Formula; Case; Functional; Remark; C_Q (e²qQ/h) of ⁶⁷Zn [MHz]
a-InGaZnO4 (cooling rate 270 K/ps); "Zn atom (bonded to 5 O; 2.52 Å from the defect) at interstitial H (charge +1; as a hydroxyl; nearest metals Ga at 2.3 Å, Zn at 2.5 Å, Zn at 2.7 Å, In at 2.8 Å and In at 3.5 Å)"; LAK on r2SCAN geometries; "such values missed their lab check; a learned potential made the glass; includes a lasting rearrangement of the glass"; 24.4
a-In–Ga–Zn–O with cation ratio In:Ga:Zn = 3:1:2; "Zn atom (bonded to 4 O; to 5 O without the defect; 3.88 Å from the defect) at an O vacancy (charge +2; the missing O was bonded to 2 In, 1 Ga and 1 Zn; nearest metals In at 2.1 Å, In at 2.3 Å, Ga at 2.4 Å, Zn at 2.9 Å and Ga at 3.3 Å)"; HSE06 on r2SCAN geometries; "such values missed their lab check; a learned potential made the glass; includes a lasting rearrangement of the glass"; -19.1